DFT results

Compound & Case & Method & Remark & Result \\
\hline
glassy 70SiO₂–30ZnO (mol%) & - & r2SCAN+rVV10 & a learned potential made the glass; this method failed its lab check; its conductivities tend to be low & Allen-Feldman thermal conductivity at 600 K 0.850 W m-1 K-1 \\
glassy Al₂₅Si₁₂.₅O₆₂.₅ & C_O, mean of the individual site values & r²SCAN & the same calculation in HSE06 failed its lab check; a learned potential made the glass & (+2/-1) defect level above the top of the valence band 1.89 eV \\
glassy Si₇₀N₁₃O₉H₈ (2.172 g/cm3) & - & r2SCAN+rVV10 & a learned potential made the glass; this method failed its lab check; its conductivities tend to be low & Allen-Feldman thermal conductivity at 600 K 0.664 W m-1 K-1 \\
glassy 63.6SnO₂–13.6In₂O₃–13.6SiO₂–9.1WO₃ (mol%) & - & r2SCAN+rVV10 & a learned potential made the glass; this method failed its lab check; its conductivities tend to be low & Allen-Feldman thermal conductivity at 600 K 0.763 W m-1 K-1 \\